Calculated properties

1. CaGa2O4 (Fd-3m): DFT-LDA c44 77.16 GPa, Poisson's ratio νH in the Hill approximation 0.386
2. Cd2Si2PSbAs2 (C2), uniaxial strain ∥ [010]: +2%: DFT-LDA total energy per atom referenced to zero strain 1.920 meV atom⁻¹, uniaxial tensile stress (negative in compression) 1.335 GPa
3. Al2In5AsSb6 (R3m): DFT-LDA calculated band-gap energy 0.00 eV
4. La2AuSi3 (P-6m2): MS1 mean density of states in a window of roughly ±0.2 eV centred on EF 0.495 states/eV per atom
5. SnMo5 (P2/m): DFT-LDA volume 15.8 Å³/atom
6. GaW2C (R3m), (0001)-plane biaxial strain: +2.4%: WC mean density of states in a window of roughly ±0.2 eV centred on EF 0.588 states/eV per atom, ⟨vF⟩ 4.932 10⁵ m/s
7. YMg2Sr (P4/mmm): vdW-DF3-opt2 volume 30.7 Å³/atom
8. CdI2-type VI2 (P-3m1): rVV10 volume 32.3 Å³/atom
9. SnPbSSe (R3m): GGA-PBEsol compression modulus 57 GPa
10. Sn3S2Se4 (P-3m1), +4.5% biaxial strain in the (0001) plane, other dimensions held: DFT-LDA total energy per atom referenced to zero strain 40.47 meV atom⁻¹, mean in-plane stress σ∥ (positive = tensile) 5.393 GPa
11. MgS2 (Pa-3): r2SCAN meta-GGA calculated density 2.578 g/cc, ⟨dNN⟩ 2.260 angstrom, cell length a 6.108 angstrom, avg. NN distance (S) 2.092 angstrom
12. KCsSbF6 (P3m1), in the unit cell of CsKBiF6: r2SCAN meta-GGA calculated band-gap energy 0.00 eV
13. HfRbCsBr4I2 (Cm): rSCAN E_form -1.86 eV atom⁻¹
14. CoTe (P63/mmc): MS-PBEl mean density of states in a window of roughly ±0.2 eV centred on EF 0.708 states/eV per atom, ⟨vF⟩ 3.725 10⁵ m/s
15. Mg2Be2STe3 (Pmm2): HISS calculated direct band gap 2.655 eV, hole eff. mass (directional harmonic avg.) 0.430 m₀, modulus of rigidity (Hill average) 24.03 GPa, isotropic Young's modulus in the Voigt–Reuss–Hill (VRH) scheme 62.88 GPa, Poisson's ratio νH in the Hill approximation 0.308, vL (polycrystal) 4.648 km s⁻¹
16. RhNbGe (F-43m): r2SCAN meta-GGA volume 17.5 Å³/atom